First-principles data

PbAt2 (#36) by DFT (LDA) → volume 41.5 Å³/atom
ordered Sn0.1Ge0.9 (#44), neutral missing Ge atom (v_Ge) (site 5 of 5), 30-atom cell by DFT-r2SCAN → mean outward shift of the defect site's first shell of neighbours -0.239 Å, largest shift of a host atom 0.337 Å
Nb3Co8Al (#156), neutral missing Nb atom (v_Nb) (next to 1 Al, 12 Co and 3 Nb), 36-atom cell by DFT-PBEsol → density of states within about 0.4 eV of the Fermi level 1.327 states/eV per atom, spin polarisation near the Fermi level -13.16 %, net spin moment of the cell 11.7 μB, largest spin moment on one atom 0.683 μB
Hg5O4Br2 (#72), neutral Br antisite on the Hg site (Br_Hg) (site 3 of 3), 44-atom cell by DFT-r2SCAN → net spin moment of the cell 1 μB, largest spin moment on one atom 0.316 μB